Mg2PbZnTe4 in Pm, monoclinic, +0.5% uniaxial strain along [100]
functional: HSE06
calculated minimum vertical band gap: 2.088 eV
median optical transition energy E_med: 4.701 eV

Zn2SnSe4 in I-42m, tetragonal
functional: PBEsol
elastic stiffness c33: 58.33 GPa
elastic stiffness c44: 29.82 GPa
ν (Hill average): 0.252
vL (polycrystal): 3.452 km/s
transverse acoustic velocity vT in polycrystalline form: 1.987 km/s
Debye temperature from elastic constants: 224.8 K

RbZnCoH6 in P312, trigonal
functional: TASK
electron band mass: 1.06 m_0

Ca2ZrSnO6 in Pm, monoclinic
functional: PBE0@PBE
calculated band-gap energy: 5.07 eV

CaIr2In9 in P6/mmm
functional: MACE-MPA-0 (machine-learned potential)
ΔEf: -0.19 eV/atom

Mo2TiSi2C5 in P3m1
functional: PET-OMat-S (machine-learned potential)
remark: without LO-TO splitting
top zone-centre optical mode: 756 cm^-1

CO2 in Pa-3, cubic
functional: PBEsol
remark: doubtful: it includes the strain energy of another functional's geometry
relative total energy (P42/mnm phase taken as zero): -6.02 meV per atom

CrV2MoN4 in P-3m1, trigonal, +2% biaxial strain in the (0001) plane
functional: PET-OMAD-S (machine-learned potential)
mean atomic volume: 8.9 Å3/atom

ScInB2N4 in P4/mmm, tetragonal
functional: SCAN+rVV10
mean atomic volume: 9.6 Å3/atom

Fe3Ni in R-3m, rhombohedral
functional: EAM (force field)
mean atomic volume: 11.6 Å3/atom

CaZnCdWO6 in R3
functional: r²SCAN
harmonic average of the effective mass of holes over crystal directions: 2.692 m_0
median optical transition energy E_med: 7.399 eV

Nb5CrMn4 in P4/mmm, tetragonal
functional: PBEsol
unit-cell parameter a: 3.032 Å
unit-cell edge length c: 15.18 Å
density: 8.765 g/cm^3
mean NN distance: 2.622 Å

WNb2MoAs4 in Pmm2, orthorhombic
functional: r²SCAN
mean atomic volume: 16.9 Å3/atom

CaSnTeO6 in P312, trigonal, +2% uniaxial strain along [1-100]
functional: MACE-MPA-0 (machine-learned potential)
E(ε) − E(0): 2.865 meV per atom
stress along the uniaxial loading direction (positive for tension): 3.290 GPa

Ru6Cu2IrCo6 in Cm, +0.8% uniaxial strain along [001]
functional: r²SCAN
remark: not the ground state
calculated band-gap energy: 0.00 eV

Fe3Al2Ge in P-3m1, trigonal
functional: LDA
mean atomic volume: 11.0 Å3/atom

NaPbCoH6 in F-43m, cubic
functional: WC
ΔEf: -0.13 eV/atom

HoIn2O4Cl in P4/mmm, tetragonal
functional: SevenNet-0 (machine-learned potential)
remark: without LO-TO splitting
top zone-centre optical mode: 551 cm^-1

CuNb2O6 in P42/mnm
functional: HSE06
magnetization M: 0.11 Bohr magnetons per atom

VNi7Ge2 in I4/mmm, tetragonal
functional: HSE06
DOS near EF (about ±0.2 eV): 0.257 states/eV per atom

ZrMoSi2C4 in P3m1, trigonal, P3m1 order with 30% unlike pairs
functional: r2SCAN+D3(BJ)-ATM
mean atomic volume: 12.3 Å3/atom

AgSn in Cmmm, orthorhombic
functional: r²SCAN
ΔEf: 0.18 eV/atom

SrPtSn2 in Cmcm, orthorhombic
functional: PBEsol
mean atomic volume: 25.7 Å3/atom

SrPb5Te6 in C2/m, monoclinic, -1.5% biaxial strain in the (001) plane
functional: r²SCAN
E(ε) − E(0): 2.977 meV per atom
mean biaxial stress (tension positive): -0.896 GPa

La2NiCu in Amm2, orthorhombic, +2.25% shear strain between [100] and [001]
functional: PBEsol
DOS near EF (about ±0.2 eV): 0.991 states/eV per atom
mean magnitude of the group velocity on the Fermi surface: 2.913 10⁵ m/s
E(ε) − E(0): 0.458 meV per atom
shearing stress (τ): 0.311 GPa

Sc4PtNi2Sn in R-3m
functional: HSEsol
lowest optical phonon frequency at Γ (imaginary shown as negative): -46.15 cm^-1

Y4Co2Sn5 in C2/m
functional: HSE06
ΔEf: -0.57 eV/atom

Sc5OsPd4 in P4/mmm, tetragonal
functional: PBEsol+DMFT
largest paramagnetic-state d-shell local moment at long times: 0.002 Bohr magnetons
largest instantaneous d-shell magnetic moment: 0.740 Bohr magnetons
effective mass enhancement: 1.005

C10H4N4S4 in P21/c, monoclinic
functional: r2SCAN+D3(BJ)
electron band mass: 3.11 m_0

TiB12 in Fm-3m, cubic
functional: PBEsol
mean atomic volume: 7.5 Å3/atom

TaPd2Au in I4/mmm, tetragonal, on the lattice of TaPd2Cu
functional: EAM (force field)
remark: doubtful: it relaxed to a cell whose proportions differ from the given one's by over 8%
elastic stiffness c11: 380.0 GPa
elastic stiffness c12: 380.2 GPa
elastic stiffness c13: 258.2 GPa
elastic stiffness c33: 344.9 GPa
elastic stiffness c44: 76.57 GPa

Rb2Sc2Bi2S in I4/mmm, tetragonal, on the lattice of Cs2Sc2Bi2S
functional: HSE06
DOS near EF (about ±0.2 eV): 0.134 states/eV per atom